{"compound": "[Pb(SO4)(OH)(H2O)]⁻ dissolved in water", "system": "distorted trigonal pyramidal, singlet, ligand bound by 1 sulfuryl O; ligand, in any protonation state: sulfate", "method": "ωB97M-V/SMD//B3LYP-D4 with no outer waters", "intrinsic atomic orbital charge on Pb [e]": 1.28, "intrinsic atomic orbital charge on the SO4 ligand [e]": -1.64, "intrinsic atomic orbital charge on the hydroxide ligand [e]": -0.68, "intrinsic atomic orbital charge on the water ligand [e]": 0.04, "intrinsic atomic orbital charge on the most positive H [e]": 0.416}